First-principles data

When manganese incorporated on the germanium sublattice (site 2 of 3) in wollastonite-type CaGeO3 (1-in-6 replacement) is calculated with HSE06, the calculated max. energy gap near E_F is 3.054 eV, the calculated HOMO-LUMO gap is 3.054 eV, the net spin magnetic moment per cell is 3 μ_B and the largest local magnetic moment (spin contribution) is 2.468 μ_B. We ran r2SCAN on Si substituting for Zn in ZnGeO3 in Pnma (1 in 8) (remark: doubtful: the moment doesn't fit the electron count, so bands are partly filled on this k-mesh) and found that its calculated max. energy gap near E_F is 1.893 eV and its calculated HOMO-LUMO gap is 0.000 eV. We ran r2SCAN+D3(BJ)-ATM on BiCuBaTe3 in P-1 and found that its calculated max. energy gap near E_F is 0.702 eV and its calculated HOMO-LUMO gap is 0.702 eV. We ran HSE06 on Hf substituting for Y in Sr2YSbO6 in R-3 (14.3% Hf) and found that its calculated max. energy gap near E_F is 5.455 eV and its calculated HOMO-LUMO gap is 0.000 eV. Experiment gives undoped Cu2ZnGeSe4 (phase not stated) a band gap of 1.6 eV (direct). We ran TM on Ti substituting for Ge in stannite Cu2ZnGeSe4 in I-42m (1 in 4) and found that its calculated max. energy gap near E_F is 0.301 eV and its calculated HOMO-LUMO gap is 0.301 eV. We ran PBEsol on silver incorporated on the zirconium sublattice in orthorhombic ZrSrO3 in Pnma (1-in-8 replacement) (remark: doubtful) and found that its calculated max. energy gap near E_F is 2.456 eV. When a neutral tin vacancy in SnSrS2 in Pmn21 (32-atom simulation cell) is calculated with N12 (remark: doubtful), the calculated max. energy gap near E_F is 0.414 eV. We ran HSE06 on chlorine incorporated on the fluorine sublattice (2-fold site) in a sheet of PtOF2 (1-in-16 replacement) and found that its calculated max. energy gap near E_F is 2.268 eV and its calculated HOMO-LUMO gap is 2.268 eV. We ran r2SCAN+rVV10 on Al4Ga3N7 in C2/m and found that its calculated max. energy gap near E_F is 2.814 eV and its calculated HOMO-LUMO gap is 2.814 eV. We ran r2SCAN0 on a neutral arsenic antisite on the phosphorus site (next to 3 Al and 1 In) in Al4In4P3As5 in Cm (32-atom simulation cell) and found that its calculated max. energy gap near E_F is 2.611 eV and its calculated HOMO-LUMO gap is 2.611 eV. Experiment gives GaCuSe2 (I-42d) a band gap of 1.68 eV (bulk). When chalcopyrite GaCuSe2 in I-42d is calculated with GW (G₀W₀@PBE), the calculated max. energy gap near E_F is 0.686 eV and the calculated HOMO-LUMO gap is 0.686 eV. In experiments on Ta2O5 (phase not stated), the band gap is 4.2 eV (300 K). When Ta2O5 in Cmmm is calculated with DD-r2SCANH, the calculated max. energy gap near E_F is 4.346 eV and the calculated HOMO-LUMO gap is 4.346 eV. We ran HSE06 on Tl3Cu3Ta2S8 in P1 and found that its calculated max. energy gap near E_F is 2.883 eV and its calculated HOMO-LUMO gap is 2.883 eV. When Ge substituting for P in SrHfP2O8 in C2/m (1 in 6) is calculated with PBEsol, the calculated max. energy gap near E_F is 4.616 eV and the calculated HOMO-LUMO gap is 0.210 eV. When O substituting for N in pyrite-type GeN2 in Pa-3 (1 in 16) is calculated with r2SCAN, the calculated max. energy gap near E_F is 1.252 eV and the calculated HOMO-LUMO gap is 1.252 eV. When aluminum incorporated on the indium sublattice (site 1 of 6) in GaIn6As5Sb2 in Cm (1-in-18 replacement) is calculated with PBEsol0+SOC, the calculated max. energy gap near E_F is 0.935 eV and the calculated HOMO-LUMO gap is 0.935 eV. We ran HSE06 on phosphorus incorporated on the silicon sublattice (site 2 of 5) in Ge9Si5 in Cm (1-in-15 replacement) and found that its calculated max. energy gap near E_F is 0.965 eV and its calculated HOMO-LUMO gap is 0.000 eV. When gold incorporated on the silicon sublattice in Ba3SiO5 in I4/mcm (1-in-4 replacement) is calculated with HISS (remark: doubtful), the calculated max. energy gap near E_F is 2.103 eV. When tin incorporated on the gallium sublattice (site 1 of 2) in Ga2B3N5 in Cm (1-in-6 replacement) is calculated with LDA, the calculated max. energy gap near E_F is 2.190 eV and the calculated HOMO-LUMO gap is 0.000 eV. We ran PBEsol on a neutral oxygen vacancy in ZrMg2O4 in Fd-3m (28-atom simulation cell) and found that its calculated max. energy gap near E_F is 2.461 eV and its calculated HOMO-LUMO gap is 1.575 eV. We ran LDA on RbCs2OCl in Cmcm and found that its calculated max. energy gap near E_F is 0.987 eV and its calculated HOMO-LUMO gap is 0.987 eV. We ran DD-r2SCANH on HfK2TeO6 in Fm-3m and found that its calculated max. energy gap near E_F is 5.656 eV and its calculated HOMO-LUMO gap is 5.656 eV. As measured, undoped Bi2MgO6 (P42/mnm) has an optical gap of 1.8 eV (diffuse reflectance). When arsenic incorporated on the bismuth sublattice in trirutile Bi2MgO6 (As doping level: 25%) is calculated with mTASK, the calculated max. energy gap near E_F is 1.239 eV and the calculated HOMO-LUMO gap is 0.569 eV. When antimony incorporated on the manganese sublattice in A-site-ordered perovskite Mn4Cu3CaO12 (1-in-8 replacement) is calculated with HSE06 (remark: doubtful), the calculated max. energy gap near E_F is 0.969 eV, the calculated HOMO-LUMO gap is 0.000 eV, the net spin magnetic moment per cell is 16 μ_B and the largest local magnetic moment (spin contribution) is 3.169 μ_B.